First-principles data

At the GFN1-xTB (tight binding) level, W2MoS5Se (Cm, monoclinic) ([010] axis strained uniaxially by -1%) shows an orientationally averaged effective hole mass (harmonic average) of 1.121 m_0.

At the GFN1-xTB (tight binding) level, GeSi4C5 (R3m, rhombohedral) shows an orientationally averaged effective hole mass (harmonic average) of 0.917 m_0.

At the GGA-PBEsol level, CdSnSi2O7 (C2) (+0.75% biaxial strain in the (001) plane) shows an orientationally averaged effective hole mass (harmonic average) of 2.027 m_0.

According to LDA, GaY2BN4 (P3m1, trigonal) has an orientationally averaged effective hole mass (harmonic average) of 1.259 m_0.

At the PBE+D3(BJ) level, willemite-II Si3N4 (-4.5% biaxial strain parallel to (110)) (remark: doubtful) shows an orientationally averaged effective hole mass (harmonic average) of 1.215 m_0.

According to PBE+U, GeZrO4 (P-4m2, tetragonal) (remark: doubtful) has an orientationally averaged effective hole mass (harmonic average) of 1.628 m_0.

At the r²SCAN level, CsSb2Se4 (P-1, triclinic) (+2% biaxial strain parallel to (001)) shows an orientationally averaged effective hole mass (harmonic average) of 0.632 m_0.

According to LDA, half-Heusler HfNiSn (F-43m) has an orientationally averaged effective hole mass (harmonic average) of 0.543 m_0.

According to LDA, PbSnNF (Amm2, orthorhombic) has an orientationally averaged effective hole mass (harmonic average) of 0.678 m_0.

According to PW91, CdSiCS (P3m1, trigonal) ([0001] axis strained uniaxially by -1%) has an orientationally averaged effective hole mass (harmonic average) of 0.500 m_0.

According to LDA, WMoS3Se (Cm, monoclinic) ((100) biaxial strain, ε∥ = +3%, ε⊥ = 0) (remark: doubtful: the gap is so narrow that the bands may be inverted) has an orientationally averaged effective hole mass (harmonic average) of 0.633 m_0.

At the r²SCAN level, BaO2 (Pnma, orthorhombic) (under an applied pressure of 3 GPa) (remark: doubtful) shows an orientationally averaged effective hole mass (harmonic average) of 2.440 m_0.

At the GGA-PBEsol level, Sn2LaNbO6 (Fm-3m) shows an orientationally averaged effective hole mass (harmonic average) of 0.457 m_0.

In experiments on unstrained SiC (4H, P63mc), the hole mass is 1 m_e (300 K). At the GGA-PBEsol level, 4H-SiC (-3.6% biaxial strain parallel to (0001)) shows an orientationally averaged effective hole mass (harmonic average) of 0.752 m_0, an energy difference ΔE with respect to the unstrained lattice of 52.54 meV atom⁻¹ and a mean biaxial stress (tension positive) of -24.42 GPa.

According to GGA-PBEsol, Pb2ZrTiO6 (Amm2, orthorhombic) has an orientationally averaged effective hole mass (harmonic average) of 0.511 m_0.

At the GGA-PBE level, AuGaO3 (C2/c, monoclinic) shows an orientationally averaged effective hole mass (harmonic average) of 1.208 m_0.

When unstrained SnSe (orthorhombic, Pnma) is measured, the hole mass is 0.15 m_e (density-of-states). At the rev-vdW-DF2 level, alpha-SnSe (Pnma) (+1.5% shear strain between [001] and [100]) shows an orientationally averaged effective hole mass (harmonic average) of 0.257 m_0, an energy difference ΔE with respect to the unstrained lattice of 0.291 meV atom⁻¹ and a τ of 0.230 GPa.

At the GGA-PBE level, In2Ga3AlN6 (P3m1, trigonal) (+1.6% biaxial strain parallel to (11-20)) (remark: doubtful: the gap is so narrow that the bands may be inverted) shows an orientationally averaged effective hole mass (harmonic average) of 0.298 m_0.

According to GGA-PBEsol, PbZnSeTe (R3m) has an orientationally averaged effective hole mass (harmonic average) of 0.507 m_0.

According to PBE+SOC, ZnCdSe2 (P3m1, trigonal) has an orientationally averaged effective hole mass (harmonic average) of 0.226 m_0.

At the GGA-PBEsol level, TiSiO4 (Pmn21, orthorhombic) shows an orientationally averaged effective hole mass (harmonic average) of 1.685 m_0, a Hill shear modulus of 148.0 GPa, a Hill-averaged Young's modulus of 370.4 GPa, a VRH Poisson's ratio of 0.251 and an isotropic aggregate VP of 10.23 km s⁻¹.

At the r²SCAN level, BaSrHf2O6 (Fm-3m) (remark: doubtful) shows an orientationally averaged effective hole mass (harmonic average) of 1.247 m_0.

At the PBE+D3(BJ) level, HgCd3S4 (P3m1, trigonal) (lattice fixed to that of HgZn3S4) shows an orientationally averaged effective hole mass (harmonic average) of 0.292 m_0.

According to GGA-PBEsol, Hf2SnO6 (P-3m1, trigonal) (under an applied pressure of 2.5 GPa) has an orientationally averaged effective hole mass (harmonic average) of 0.969 m_0.